Fr2ZnF5 in P4/mmm, +2% uniaxial strain along [110] | HSE06 (remark: doubtful: the average over energy may be far from the value at the Fermi level itself, and can even change the other way) | density of states N(E) averaged over approximately E<sub>F</sub> ± 0.2 eV 0.709 states/eV per atom